Calculated properties

With r2SCAN meta-GGA, we obtain for gallium at the aluminum position (next to 1 As and 3 Sb) in BiAl3AsSb [P3m1] (1 in 12) a lattice constant a of 4.290 Å, a lattice constant c of 10.53 Å, a mean distance from the doped site to its 4 nearest neighbours of 2.598 Å and a change in volume per atom of -0.165 %.
With DFT (PBE), we obtain for MoW5 [Cmmm] a computed band gap of 0.00 eV.
With DFT (PBE), we obtain for a neutral missing copper atom in CuIrMo6 [P4/mmm] (32-atom cell) a mean outward shift of the defect site's first shell of neighbours of -0.014 Å and a largest shift of a host atom of 0.021 Å.
Calculations on the (100) surface of Al4GaP5 [I-4] (17.4 Å film) with PBEsol+D3(BJ) yield a computed smallest direct gap of 1.121 eV.
Calculations on the (100) surface of Ga4InAs5 [Imm2] (6.2 Å film) with DFT (PBE) yield a mean distance to the nearest neighbour of 2.498 Å, a distance between the film's outermost nuclei of 4.824 Å and a shortest distance between two atoms of 2.461 Å.
Calculations on the (110) surface of WGeSi [I4mm] (9.2 Å film) with DFT (PBE) yield a work function of 4.37 eV.
Calculations on the (010) surface of B4N3P [Cm] (5.2 Å film) with DFT (PBEsol) yield a computed band gap of 1.33 eV.
Calculations on the (110) surface of IrCoAl2 [P4/mmm] (6.2 Å film) with CHGNet 0.3.0 (machine-learned potential) yield a surface energy of 1.17 J/m².
Calculations on Si3GeSn2 [I-4m2] with PBE0@PBE yield a computed smallest direct gap of 1.369 eV.
Calculations on the (11-20) surface of wurtzite SiGe [P63mc] (9.9 Å film, hydrogen-capped) with PBE0@PBE yield a computed band gap of 2.59 eV. In the lab, Si0.5Ge0.5 (alloy, amorphous) shows an optical gap of 1.43 eV (film, hydrogenated a-Si,Ge:H, about 50 at.% Ge, magnetron sputtered, Tauc plot).
Calculations on a nanosheet of MoSSe [Cm] (3 layers) with PBE+D3(BJ) (remark: doubtful) yield an ionization potential of 5.13 eV.
With PBEsol+D3, we obtain for the (11-20) surface of GeSi3C3Sn [P3m1] (8.5 Å film) a work function of 4.60 eV.
Calculations on Sn2CuPt [P-3m1] with PET-OMAD-S (machine-learned potential) yield a lowest optical phonon at the zone centre (negative if imaginary) of 101.3 cm⁻¹.
Calculations on the (10-10) surface of delta′-niobium mononitride [P63/mmc] (7.7 Å film) with DFT (PBEsol) yield a work function of 3.66 eV. Experiment gives NbN (phase not stated) a work function of 3.92 eV.
With DFT (PBEsol), we obtain for a neutral O interstitial in rock-salt TiN [Fm-3m] (32-atom cell) (remark: doubtful: the k-mesh, or the interpolation on it, may be too coarse) a density of states within about 0.4 eV of the Fermi level of 0.409 states/eV per atom.
Calculations on the (100) surface of Ga2Al3AsSb4 [Imm2] (6.5 Å film) with DFT (PBE) yield an ionization potential of 4.75 eV.
With DFT (PBE), we obtain for the (110) surface of silicon-I (17.4 Å film, hydrogen-capped) a distance between the film's outermost nuclei other than H of 15.42 Å and a shortest distance between two atoms other than H of 2.353 Å.
Calculations on Sn2GeSeTe2 [P3m1] with PW91 yield a hole mass (harmonic mean over directions) of 0.309 m_e.
With DFT (PBEsol), we obtain for a (110) film of AgCl (about 10 Å thick, with Cu for the outermost Ag) a mean distance to the nearest neighbour of 2.449 Å, a height between the outermost atoms of 7.452 Å and a distance from a replaced site to the nearest atom of the rest of the film of 2.190 Å.
Calculations on WMoS3Se [Cm] with PBE+D3(BJ) yield a volume of 17.9 Å³ per atom.
Calculations on a (001) thin film of In (indium) (about 14 Å thick) with DFT (PBE) yield a density of states within about 0.2 eV of the Fermi level of 0.482 states/eV per atom.
Calculations on neutral molybdenum on the tungsten site in Al5CuMoW [Cmmm] (under +1.5% of biaxial strain in the (110) plane (on the ordered crystal's own axes), 32-atom cell, from the pure elements) with DFT (PBE) yield a defect formation energy of -0.50 eV.
With r2SCAN meta-GGA, we obtain for the (001) surface of lautite (CuAsS) [Pnma] (8.0 Å film) a mean distance to the nearest neighbour of 2.200 Å, a distance between the film's outermost nuclei of 6.936 Å and a shortest distance between two atoms of 2.124 Å.
With DFT (PBE), we obtain for the (10-10) surface of wurtzite aluminum nitride (10.8 Å film) a computed smallest direct gap of 2.789 eV. In the lab, bulk AlN (wurtzite, P63mc) shows a band gap of 6.2 eV (298 K).